| Crystal | System | Theory | Remark | Calculated mean energy of the Te p level in the gap (above the valence band edge) [eV] | Calculated bottom of the Te p level in the gap (above the valence band edge) [eV] | Calculated top of the Te p level in the gap (above the valence band edge) [eV] | Filling of the Te p level in the gap [%] | Share on Te of the Te p level in the gap [%] |
|---|---|---|---|---|---|---|---|---|
| 4H-SiC (P63mc) with Te on 6.25% of the C sites (3.0×10²¹ cm⁻³) | periodic array of neutral dopants, site beside 4 Si (hexagonal), at the undoped r2SCAN lattice, site symmetry 3m, no spin-orbit coupling | r2SCAN meta-GGA | not checked against measurements; another form is close in energy, and other methods may prefer it; the valence band edge is ill-defined | 0.59 | 0.26 | 1.08 | 100 | 39 |
| bulk GaN (P63mc) in which tellurium occupies 2.78% of the nitrogen positions (impurity density 1.2×10²¹ cm⁻³) | periodic array of neutral dopants, at the undoped r2SCAN lattice, no spin-orbit coupling | HSE06 on r2SCAN geometries | not checked against measurements; the valence band edge is ill-defined | 0.23 | 0.16 | 0.35 | 100 | 29 |
| 4H-SiC (space group P6₃mc) in which Te replaces 2.08% of the Si atoms (1.0×10²¹ cm⁻³) | periodic array of neutral dopants, site beside 4 C (hexagonal), at the undoped r2SCAN lattice, site symmetry 3m, no spin-orbit coupling | LAK on r2SCAN geometries | not checked against measurements; another form is close in energy, and other methods may prefer it | 2.02 | 1.76 | 2.09 | 100 | 33 |